Within DFT (PBEsol), the Σ5 (210)[001] symmetric tilt coincidence-site-lattice boundary in CsCl-type RuAl with Cu occupying the Ru site (1 solute atom per 1.19 nm²) (remark: not checked against measurements) is found to have a Rice-Wang change in the work of separation per solute atom (negative if embrittling) (solute at its most stable site on either fracture surface) of -0.60 eV.

Within DFT (r2SCAN), Ti on a Co site at the Σ5 (310)[001] symmetric tilt grain boundary of CaF2-type CoSi2 (1 solute atom per 0.89 nm²) (remark: not checked against measurements; a lower, rearranged form isn't counted; the host has moments that may be an artifact; the fracture surfaces are metastable) is found to have a Rice-Wang change in the work of separation per solute atom (negative if embrittling) (solute at its most stable site on either fracture surface) of -0.64 eV, a change in the work of separation per area (solute at its most stable site on either fracture surface) of -0.11 J/m² and a free-surface segregation energy from its most stable form, off the lattice sites beside an empty Co site, in bulk CoSi2 (negative if bound) (solute at its most stable site on either fracture surface) of -2.57 eV.